Simulation summary

r2SCAN meta-GGA predicts that Ho3TaO7 [#20] (calculated at 300 K) has a phonon thermal conductivity along the a axis of 2.1 W/mK, a lattice thermal conductivity κl in the b direction of 2.3 W/mK and a lattice thermal conductivity κl in the c direction of 3.3 W/mK.
r2SCAN meta-GGA predicts that SrZr4(AsO4)6 [#148] has an ion-clamped dielectric constant of 3.05, an ionic contribution to the dielectric constant of 8.41, an index of refraction (n) of 1.75, a linear birefringence of 0.002, a sub-gap reflectivity R of 0.074 and an electronic polarizability of 54.5 Å³ per formula unit.
r2SCAN meta-GGA gives BaCa2AgF8 [P-1] a root mean square displacement (RMSD) of Ag along the crystallographic a axis at 298 K of 0.112 angstrom, a r.m.s. amplitude of vibration of silver parallel to the b axis at 298 K of 0.108 angstrom, an rms thermal displacement of Ag atoms parallel to c at 298 K of 0.099 angstrom, a root mean square displacement (RMSD) of Ba along the crystallographic a axis at 298 K of 0.090 angstrom, a r.m.s. amplitude of vibration of barium parallel to the b axis at 298 K of 0.092 angstrom and an rms thermal displacement of Ba atoms parallel to c at 298 K of 0.101 angstrom.
HSE06+SOC predicts that hole carriers in Ba2TiOF6 [#9] has a maximum power factor divided by relaxation time at 300 K of 13 ×10¹⁰ W/(m K² s), a maximum power factor divided by relaxation time at 600 K of 12 ×10¹⁰ W/(m K² s) and a maximum power factor divided by relaxation time at 900 K of 11 ×10¹⁰ W/(m K² s).